First-principles data

compound, symmetry, system, theory, remark, specific surface energy [J/m^2]
Hf2Mo2C3, C2/m, "(110) surface, 9.0 Å film", HSE12s, doubtful: it includes the strain energy of another functional's geometry, 2.98